Simulation summary

Crystal	Symmetry	Case	Functional	r_min(Ga–S), charge state q = +1 [angstrom]	off-center displacement of Ga (charge state +1) [angstrom]	r_min(Ga–S), charge state q = 0 [angstrom]	off-center displacement of Ga (charge state 0) [angstrom]	r_min(Ga–S), charge state q = -1 [angstrom]	off-center displacement of Ga (charge state -1) [angstrom]
ordered GeSe0.75S0.25	P-1	Ga_Ge center, chemically ordered alloy, 2i lattice site, coordination shell of 1 S and 2 Se with mean radius 2.53 Å	DD-RSH-CAM	2.27	0.72	2.41	0.09	2.59	0.21